Calculated properties

* α-Al2O3 (space group R-3c), C on Al's site next to Ga on Al's site, charge +3, spin 1, about C1 symmetry, nucleus: Al with 6 O at 1.83 to 2.00 Å, 3.26 Å from the atom with the most spin: DD-PBE0 on HSE06 geometries (remark: the sign means little, as η is near 1) quadrupole coupling eQVzz/h of ²⁷Al -2.85 MHz
* wurtzite aluminum nitride (space group P63mc), complex of a Li dopant on an Al site and a N-site vacancy, charge -2, spin 1/2, about Cs symmetry, nucleus: Al with 3 N at 1.90 to 1.92 Å, with the most spin: PBEsol on HSE06 geometries quadrupole coupling eQVzz/h of ²⁷Al -1.63 MHz, net spin on the atom (in its Voronoi cell) 0.235 electrons